Task: estimate the rev-vdW-DF2 result for SnO (Pmn21).
Answer: energy relative to the Cmce structure -39.27 meV/atom

Q: What does r2SCAN meta-GGA give for alpha-quartz SiO2 (P3221) (remark: doubtful: it includes the strain energy of another functional's geometry)?
A: The energy relative to the Cmce structure is -16.59 meV/atom.